First-principles data

formula, case, method, remark, ¹⁷O quadrupolar coupling constant C_Q [MHz]
low-density a-InGaZnO₄ (ρ = 5.24 g/cm³), "O atom (bonded to 1 In and 2 Ga; 2.78 Å from the defect) at interstitial H (charge +1; as a hydroxyl; nearest metals Ga at 2.3 Å, Zn at 2.5 Å, In at 2.6 Å, Ga at 2.8 Å and Zn at 3.4 Å)", HSE06 on r2SCAN geometries, such values missed their lab check; a learned potential made the glass; includes a lasting rearrangement of the glass, 5.89